Calculated properties

## Ag2Al4Cu (R3m, No. 160)
r2SCAN results
lattice parameter a: 2.890 Å
c-axis length: 45.14 Å
calculated density: 5.907 g/cm3
nearest-neighbor distance averaged over all atoms: 2.684 Å
minimum first-shell coordination distance d_min of Ag: 2.769 Å
longest Ag–X distance (X = first-shell neighbor): 2.890 Å

## ordered MoS0.5Se1.5 (Cm, No. 8)
r2SCAN+rVV10 results
lattice parameter a: 11.77 Å
b: 6.521 Å
c-axis length: 8.695 Å
calculated density: 6.113 g/cm3
nearest-neighbor distance averaged over all atoms: 2.483 Å
∠(a, c) of the conventional cell: 131.4 degrees

## Cu2O4ScY (P-3m1, No. 164), -3.6% biaxial strain in the (0001) plane
r2SCAN results
lattice parameter a: 3.262 Å
c-axis length: 11.64 Å
calculated density: 5.033 g/cm3
nearest-neighbor distance averaged over all atoms: 1.913 Å
minimum first-shell coordination distance d_min of Y: 2.213 Å
longest Y–X distance (X = first-shell neighbor): 2.213 Å

## GeLi2PbSe4 (I-42m, No. 121)
PBEsol results
lattice parameter a: 6.871 Å
c-axis length: 7.870 Å
calculated density: 5.449 g/cm3
nearest-neighbor distance averaged over all atoms: 2.518 Å

## F (R-3m, No. 166), at 6 GPa
HSE06+D3 results
remark: doubtful: two programs disagree under rVV10
lattice parameter a: 2.789 Å
c-axis length: 10.09 Å
nearest-neighbor distance averaged over all atoms: 1.385 Å
minimum first-shell coordination distance d_min of F: 1.385 Å
longest F–X distance (X = first-shell neighbor): 1.385 Å
dilatation ΔV/V: -29.89 %

## Ni2Se (Cmcm)
r2SCAN+rVV10 results
lattice parameter a: 3.525 Å
b: 14.48 Å
c-axis length: 3.581 Å
calculated density: 7.136 g/cm3
nearest-neighbor distance averaged over all atoms: 2.289 Å
minimum first-shell coordination distance d_min of Ni: 2.279 Å

## Co4FeIn5 (P4/mmm, No. 123), +0.8% uniaxial strain along [110]
PBEsol results
lattice parameter a: 3.070 Å
c-axis length: 15.69 Å
calculated density: 9.719 g/cm3
nearest-neighbor distance averaged over all atoms: 2.664 Å
minimum first-shell coordination distance d_min of Fe: 2.732 Å
longest Fe–X distance (X = first-shell neighbor): 3.220 Å

## BaSrCoPb3 (Fddd)
PBE results
lattice parameter a: 9.793 Å
b: 16.80 Å
c-axis length: 19.92 Å

## Ca2GaIrO6 (C2/m, No. 12), -0.75% biaxial strain in the (010) plane
r2SCAN results
lattice parameter a: 9.325 Å
b: 5.460 Å
c-axis length: 5.444 Å
calculated density: 6.452 g/cm3
nearest-neighbor distance averaged over all atoms: 2.028 Å
minimum first-shell coordination distance d_min of Ir: 1.970 Å

## Ni2W (Cmcm, No. 63), -2% biaxial strain in the (001) plane
r2SCAN results
lattice parameter a: 2.552 Å
b: 13.16 Å
c-axis length: 4.227 Å
calculated density: 14.09 g/cm3
nearest-neighbor distance averaged over all atoms: 2.523 Å
minimum first-shell coordination distance d_min of W: 2.526 Å

## Pt3MoTeSe7 (P3m1), at 1 GPa
r2SCAN+rVV10 results
lattice parameter a: 3.692 Å
c-axis length: 21.82 Å
calculated density: 8.778 g/cm3
nearest-neighbor distance averaged over all atoms: 2.541 Å
⟨d_NN⟩ (Mo site, 6-fold coordination): 2.597 Å

## Ti8V3CrIr4 (Pm-3m)
r2SCAN results
lattice parameter a: 6.201 Å
calculated density: 9.450 g/cm3
nearest-neighbor distance averaged over all atoms: 2.658 Å